Simulation summary

* isolated neutral P–Br diatomic system, lowest electronic state found, relative to the separate atoms: scalar-relativistic Hartree-Fock (remark: not checked against measurements) interatomic potential energy U(r) at r = 0.5 Å 1076.4 eV, interatomic potential energy U(r) at r = 0.6 Å 602.4 eV, interatomic potential energy U(r) at r = 0.7 Å 357.6 eV, interatomic potential energy U(r) at r = 0.8 Å 227.6 eV, interatomic potential energy U(r) at r = 0.9 Å 151.7 eV, interatomic potential energy U(r) at r = 1 Å 102.9 eV
* an isolated pair of neutral In and Pb atoms, lowest electronic state found, relative to the separate atoms: scalar-relativistic PBE0 (remark: not checked against measurements; lacks spin-orbit coupling, which matters here) interatomic potential energy U(r) at r = 2 Å 3.880 eV, interatomic potential energy U(r) at r = 2.2 Å 0.719 eV, interatomic potential energy U(r) at r = 2.4 Å -0.958 eV, interatomic potential energy U(r) at r = 2.6 Å -1.687 eV
* isolated neutral O–Ir diatomic system, lowest electronic state found, relative to the separate atoms: scalar-relativistic r2SCAN (remark: not checked against measurements; lacks spin-orbit coupling, which matters here) interatomic potential energy U(r) at r = 1.4 Å -1.961 eV, interatomic potential energy U(r) at r = 1.5 Å -4.101 eV
* isolated neutral Ca–Rh diatomic system, lowest electronic state found, relative to the separate atoms: scalar-relativistic r2SCAN (remark: not checked against measurements) interatomic potential energy U(r) at r = 0.25 Å 9396.5 eV, interatomic potential energy U(r) at r = 0.3 Å 6266.8 eV, interatomic potential energy U(r) at r = 0.35 Å 4244.6 eV, interatomic potential energy U(r) at r = 0.4 Å 2954.3 eV, interatomic potential energy U(r) at r = 0.45 Å 2127.0 eV, interatomic potential energy U(r) at r = 0.5 Å 1569.7 eV
* an isolated pair of neutral Mn and Ga atoms, lowest electronic state found, relative to the separate atoms: scalar-relativistic Hartree-Fock (remark: not checked against measurements) interatomic potential energy U(r) at r = 0.25 Å 8263.6 eV, interatomic potential energy U(r) at r = 0.3 Å 5361.4 eV, interatomic potential energy U(r) at r = 0.35 Å 3680.0 eV, interatomic potential energy U(r) at r = 0.4 Å 2555.2 eV, interatomic potential energy U(r) at r = 0.45 Å 1756.4 eV, interatomic potential energy U(r) at r = 0.5 Å 1237.6 eV
* an isolated pair of neutral B and Tc atoms, lowest electronic state found, relative to the separate atoms: scalar-relativistic CCSD(T) (remark: not checked against measurements) interatomic potential energy U(r) at r = 1.5 Å -2.205 eV
* isolated neutral P–Cd diatomic system, lowest electronic state found, relative to the separate atoms: scalar-relativistic LDA (remark: not checked against measurements) interatomic potential energy U(r) at r = 2 Å 0.224 eV, interatomic potential energy U(r) at r = 2.2 Å -0.465 eV, interatomic potential energy U(r) at r = 2.4 Å -0.606 eV, interatomic potential energy U(r) at r = 2.6 Å -0.678 eV
* an isolated pair of neutral Li and Cd atoms, lowest electronic state found, relative to the separate atoms: scalar-relativistic MP2 (remark: not checked against measurements) interatomic potential energy U(r) at r = 0.35 Å 849.0 eV, interatomic potential energy U(r) at r = 0.4 Å 597.6 eV, interatomic potential energy U(r) at r = 0.45 Å 432.9 eV, interatomic potential energy U(r) at r = 0.5 Å 322.5 eV, interatomic potential energy U(r) at r = 0.6 Å 191.7 eV, interatomic potential energy U(r) at r = 0.7 Å 120.3 eV